Within r2SCAN meta-GGA, an O vacancy with 2 N in place of 2 O beside it near the interface of amorphous SiO2 on amorphous InGaZnO4 (6.4 Å into the amorphous InGaZnO4 from interface 1) (remark: one site in one model; a metastable level in HSE06; the glass itself may hold the carrier; a nearby site is lower; a lower state of another sort isn't counted; includes a wider rearrangement of the stack; the same calculation in HSE06 missed its lab check) is found to have an E_t − E_v (+3/+2), a-InGaZnO4 of 0.86 eV.
Zn_Hf point defect close to the interface of amorphous HfO2 on amorphous InGaZnO4 (0.5 Å from interface 2 in a-HfO2, coordinated by 8 O) was studied in TASK (remark: one site in one model; one charge is only metastable; the glass itself may hold the carrier; includes a wider rearrangement of the stack; involves a charge at which the stack's own anions bond to each other; not converged with the cell's size; the same calculation in HSE06 missed its lab check), where its E_t − E_v (+2/+1), a-InGaZnO4 equals 0.25 eV.
Zn_Al point defect close to the interface of amorphous Al2O3 on amorphous InGaZnO4 (5.0 Å from interface 1 in a-Al2O3, coordinated by 5 O) was studied in HISS (remark: one site in one model; the glass itself may hold the carrier; the same calculation in HSE06 missed its lab check), where its E_t − E_v (+1/0), a-InGaZnO4 equals 0.72 eV.